Within OFR2, a substitutional Pb impurity at the Fe site (PbFe) (4-fold site) in magnetite (Fe₃O₄) (4.17% Pb substitution) is found to have a density of states within about 0.4 eV of the Fermi level of 0.724 states/eV per atom, a spin polarisation near the Fermi level of -55.84 %, a net spin moment of the cell of 107.4 μB and a largest spin moment on one atom of 3.944 μB.
Within HISS, the (010) surface of WMoGe2Si2 (space group Amm2) (4.6 Å film) (remark: doubtful) is found to have a density of states within about 0.2 eV of the Fermi level of 0.367 states/eV per atom.
Mn₄NiPd₅Cu₂ (space group I4/mmm) was studied in N12, where its calculated band gap equals 0.00 eV.
The (101) face of Co₅Si (space group P4/mmm) (5.0-Å-thick slab) was studied in LDA, where its density of states within about 0.2 eV of the Fermi level equals 1.266 states/eV per atom, its spin polarisation near the Fermi level equals -52.83 % and its largest spin moment on one atom equals 1.758 μB.
S substituting for C in TiNb3CN3 (space group Pm-3m) (1 in 4) was studied in r2SCAN, where its density of states within about 0.4 eV of the Fermi level equals 0.406 states/eV per atom.
PbNb₂V₂O₁₁ (space group R-3m) was studied in HSE06, where its calculated band gap equals 3.65 eV.
The (10-10) face of Sc₃Ru₃Ge₂Si (space group P-62m) (6.0-Å-thick slab) was studied in HSE06 (remark: doubtful: it includes the strain energy of another functional's geometry), where its surface energy equals 2.19 J/m2.
La4PdNi (space group P4/mcc) was studied in MACE-MPA-0 (machine-learned potential) (remark: without LO-TO splitting), where its highest zone-center phonon frequency equals 101 cm-1.
Ti₂Cr₂AlC₃ (space group P6₃/mmc) was studied in HSE06 (remark: doubtful), where its formation energy equals -0.52 eV/atom.
Within LDA, a substitutional Ga impurity at the Si site (GaSi) in GeSiN₂O (space group Cc) (25% Ga substitution) is found to have a net spin moment of the cell of 1 μB and a largest spin moment on one atom of 0.199 μB.
Within r2SCAN, a neutral Co monovacancy (VCo) in Sc₂CoGa (space group Fm-3m) (32-site supercell) (remark: not the ground state) is found to have a density of states within about 0.4 eV of the Fermi level of 0.486 states/eV per atom, a spin polarisation near the Fermi level of 5.70 %, a net spin moment of the cell of 7.521 μB and a largest spin moment on one atom of 1.722 μB.
Within PET-MAD-S 1.6+D3(BJ) (machine-learned potential), In2Te4S (space group C2/m) is found to have a formation energy of -0.23 eV/atom.
Within LDA, a substitutional Ge impurity at the Bi site (GeBi) in SrBi₂O₄ (space group R-3m) (on 1 of 8 sublattice sites) (remark: doubtful: the moment doesn't fit the electron count, so bands are partly filled on this k-mesh) is found to have a net spin moment of the cell of 0.555 μB and a largest spin moment on one atom of 0.053 μB.
The (001) face of RuNiGeSi (space group P2₁) (4.6-Å-thick slab) was studied in PBEsol, where its calculated band gap equals 0.00 eV.
Within r2SCAN+rVV10, a substitutional vanadium impurity at the Cr site (site 2 of 2) in Cr₂AlC (space group R3m) (on 1 of 14 sublattice sites) is found to have a density of states within about 0.4 eV of the Fermi level of 0.780 states/eV per atom.
Within PET-OMat-S (machine-learned potential), Ba substituting for La (next to 4 Fe and 10 Sn) in La3Fe2Sn7 (space group P2/m) (1 in 6) is found to have a substitution energy of 0.71 eV.
The (11-20) surface of Ni2CuAl2 (space group R3m) (5.3 Å film) was studied in HSE03, where its density of states within about 0.2 eV of the Fermi level equals 0.371 states/eV per atom.
A substitutional Ge impurity at the In site (Ge_In) (site 2 of 2) in InVO₄-I (on 1 of 4 sublattice sites) was studied in HSE06, where its calculated widest gap near the Fermi level equals 1.796 eV, its calculated gap between filled and empty levels equals 1.159 eV, its net spin moment of the cell equals 1 μB and its largest spin moment on one atom equals 0.198 μB.
Within PBEsol, the (001) face of ordered Sn₀.₅Ge₀.₂₅Si₀.₂₅ (space group P2₁/m) (14.0 Å thick hydrogen-passivated film) is found to have a calculated smallest direct gap of 0.349 eV.
Within N12, neutral Cd on the Hg site (CdHg) in ordered Hg₀.₅Cd₀.₅S₀.₅Te₀.₅ (space group R3m) (28-site supercell) is found to have a calculated gap between filled and empty levels of 0.000 eV.
Within PBEsol, the (110) face of Ba₄CuZn (space group P4/mmm) (11.3-Å-thick slab) is found to have a work function of 2.43 eV.
Within r2SCAN, Ti₃Nb (space group Amm2) is found to have a lattice constant a of 9.152 Å, a lattice constant b of 3.154 Å, a lattice constant c of 4.826 Å, a density of 5.638 g/cm³, a mean distance to the nearest neighbour of 2.804 Å and a shortest distance between two atoms of 2.797 Å.
Within rVV10, MoNi₇ (space group Fm-3m) is found to have a density of states within about 0.4 eV of the Fermi level of 1.492 states/eV per atom, a spin polarisation near the Fermi level of -17.94 % and a largest spin moment on one atom of 0.685 μB.
Hf₄Mn₃Ir (space group Pmmm) was studied in HISS, where its calculated band gap equals 0.00 eV.
Within PBEsol, Ta₃W₂Mo (space group P4/mmm) is found to have a volume of 16.5 Å³/atom.
PtPdSi (space group Pnma) was studied in r2SCAN+SOC, where its density of states within about 0.4 eV of the Fermi level equals 0.183 states/eV per atom.
The (10-10) surface of BaCaF2 (space group R-3m) (6.3 Å film) was studied in r2SCAN+SOC, where its surface energy equals 0.57 J/m2.
Within HSE06, a neutral Ti monovacancy (VTi) (site 2 of 4) in Ti₆InBi (space group Amm2) (relative to the pure elements, supercell of 32 atoms) (remark: doubtful: it includes the strain energy of another functional's geometry) is found to have a formation energy of 1.34 eV.
Pt₂AuCu₅ (space group I4/mmm) was studied in PET-OMAD-S (machine-learned potential), where its elastic constant C44 equals 85.01 GPa, its Poisson's ratio (Hill average) equals 0.354, its longitudinal speed of sound in a polycrystal equals 4.163 km/s, its transverse speed of sound in a polycrystal equals 1.978 km/s and its elastic Debye temperature equals 281.3 K.
Neutral La on the Ag site (LaAg) (16-fold site) in LaAg₅ (space group F-43m) (24-site supercell) was studied in r2SCAN, where its density of states within about 0.4 eV of the Fermi level equals 0.554 states/eV per atom.
Within r2SCAN, CaMgAu5 (space group I-4m2) is found to have a volume of 19.4 Å³/atom.
Ba₂PdPtS₁₂ (space group P-1) was studied in r2SCAN-L (remark: doubtful), where its mean electron effective mass equals 1.36 m_e.